Calculated properties

According to r²SCAN on HSE06 geometries, substitutional vanadium in diamond (C) (charge 0, spin 1/2, about D2d symmetry, nucleus: V with 12 C at 1.81 to 2.58 Å, part of the defect and with the most spin) (remark: transition-metal guests' couplings missed their lab check; the orbital term is left out, and may be large) has a b(⁵¹V) (A∥ = a + 2b) of -78.4 MHz.